Simulation summary

monoclinic ZrO2 (space group P21/c), (010) surface, 7.8 Å film; PBEsol; specific surface energy: 2.5 J/m^2; vs observed: ZrO2 (monoclinic, P21/c): mean surface energy 3.4 J/m² (surface enthalpy, anhydrous surface, averaged over facets, calorimetry on nanoparticles)
InGaAlSb3 (space group Imm2), (100) surface, 4.4 Å film; r²SCAN+SOC (remark: doubtful: it includes the strain energy of another functional's geometry); specific surface energy: 0.4 J/m^2
TiNb₂MoN₄ (space group P2/m), neutral interstitial H atom, 32-atom cell, chemical potentials of the pure elements; PBEsol; E_form: 1.3 eV
MnGaSn(100) surface (space group P4/nmm), d_slab = 6.1 Å; LDA; mean distance to the closest neighbouring atom: 2.521 Å; film thickness (nucleus to nucleus): 4.572 Å; minimum nearest-neighbour distance: 2.417 Å
TiBrCl (space group P4/nmm), neutral Cl vacancy, 24-atom cell; LDA; net spin magnetisation per cell: 17 Bohr magnetons; largest on-site spin moment: 1.571 Bohr magnetons
rutile GeO₂, neutral interstitial Li atom, supercell of 24 atoms; PBE; calculated largest energy gap near the Fermi level: 1.778 eV; calculated energy gap between occupied and unoccupied states: 0.000 eV; vs observed: undoped GeO2 (rutile, P42/mnm): optical gap 5.35 eV (direct-allowed transition)
InGa₅As₆ (space group Cm); r²SCAN+D3(BJ) (remark: doubtful: it includes the strain energy of another functional's geometry); formation energy per atom: -0.4 eV per atom
Ga₃Al₃Sb₃Bi₂As (space group Cm); PBE; formation energy per atom: -0.1 eV per atom